At the LDA level, an isolated sheet of Sc2S2BrI (Pmm2, orthorhombic) (2 layers) shows a hole mass (harmonic mean over directions) of 0.338 m_e.